| Compound | Case | Functional | Remark | Ionization energy of occupied level 2, counted from the highest, degenerate levels grouped [eV] | Ionization energy of occupied level 3, counted from the highest, degenerate levels grouped [eV] | Ionization energy of occupied level 4, counted from the highest, degenerate levels grouped [eV] | Ionization energy of occupied level 5, counted from the highest, degenerate levels grouped [eV] | Ionization energy of occupied level 6, counted from the highest, degenerate levels grouped [eV] | Ionization energy of occupied level 7, counted from the highest, degenerate levels grouped [eV] |
|---|---|---|---|---|---|---|---|---|---|
| gaseous InCl2(NHtBu) | name: (tert-butylamido)dichloroindium | G0W0@ωB97X-D3(BJ)//ωB97X-D3(BJ) | not checked against measurements | 11.2 | 11.5 | 11.9 | 12.2 | 12.5 | 12.8 |
| gaseous GaMe2(NSi2H6) | name: (disilylamido)dimethylgallium | G0W0@ωB97X-D3(BJ)//ωB97X-D3(BJ) | not checked against measurements | 10.2 | 10.9 | 11.9 | 12.3 | 12.7 | 13.1 |